First-principles data

Crystal, Symmetry, Method, Computed smallest direct gap [eV]
In2Al3As3P2, R3m, WC, 1.357